[PBE0@PBE] Cd3Br4Cl2 (space group P-1), -3.6% biaxial strain in the (100) plane: calculated direct gap Eg,dir = 5.064 eV
[PBEsol] tetragonal Ca2BaPAs (space group #99): wavenumber of the lowest-lying optical phonon at the Brillouin zone centre (negative if imaginary) = 37.20 1/cm
[r2SCAN] orthorhombic NiPtSi2 (space group #26): density of states within about 0.2 eV of the Fermi energy = 0.237 states/eV per atom
[PBE] rhombohedral bismuth ferrite, +1% biaxial strain parallel to (0001): net magnetization = 0.00 μB per atom [expt.: BiFeO3 (perovskite): saturation moment per atom 0.01 μB (in a saturating field, 5 K, weak ferromagnetism of canted antiferromagnet, epitaxial film, SQUID magnetometry)]